We ran DFT-LDA on a sheet of trigonal ZrPI (No. 156) (3 monolayers) and found that its cleavage energy is 0.4 J m-2.
When a sheet of Hf2ZrS3Se3 (Cm) (2 layers) is calculated with vdW-DF-C09, the cleavage energy is 0.4 J m-2.